First-principles data

Bi2O2ICl in P4mm by r²SCAN+rVV10 -> average net Bader charge per Bi atom 1.85 e, average net Bader charge per O atom -1.24 e, average net Bader charge per I atom -0.52 e, average net Bader charge per Cl atom -0.71 e
Tl2HoYSe4 in P2/m by r²SCAN+rVV10 shifted to the HSE06 gap -> n_b(589 nm) 2.91, index of refraction along a at a wavelength of 589 nm 2.91, n(589 nm, E ⊥ ab) 3.04
La4Mn3TiO12 in P-1 by HSE06 -> maximum magnitude of the atomic-sphere moment μ(Mn) 4.12 Bohr magnetons
SrRh2O6 in P-31m by r2SCAN -> V/N 13.8 Å³ per atom